Formula; Case; Functional; Remark; Shortest bond from adsorbate Ga to surface W [Å]; Shortest bond from adsorbate C to surface W [Å]; Shortest bond from adsorbate H to surface W [Å]; Largest change in d(Ga–C) from the free to the adsorbed molecule [Å]; Largest change in d(C–H) from the free to the adsorbed molecule [Å]
GaEt3 adsorbed on bare W(110); non-dissociative adsorption, θ = 0.88 nm⁻²; r2SCAN+rVV10; at best metastable, as a reacted form is lower in r2SCAN+rVV10; 2.69; 2.59; 2.06; 0.059; 0.049